Crystal  Space group  Method  Energy of formation [eV per atom]
AlP2O6NH3F  P3  DFT-r2SCAN  -2.07